[hybrid DFT (HSE06)] 4H-SiC in P63mc, Be on C's site, in its lowest form at each charge (remark: not checked against measurements): algebraically smallest eigenvalue of Pij, the elastic dipole tensor, in the -1 charge state with EF at the valence-band edge (positive if the crystal expands) = 5.4 eV, middle eigenvalue of the elastic dipole tensor, charge state -1, EF at the valence band maximum (positive for lattice expansion) = 16.0 eV, maximum eigenvalue of the elastic dipole tensor Pij for q = -1 and EF = E_VBM (positive = expansive) = 21.0 eV